{"formula": "NiFeHfO₅", "sg": "#33", "xc": "r²SCAN+U", "ΔH_f [eV per atom]": -2.25}
{"formula": "Ti₃Ru₂Ir₃Si₂O₂₀", "sg": "#65", "xc": "r²SCAN+U", "ΔH_f [eV per atom]": -2.12}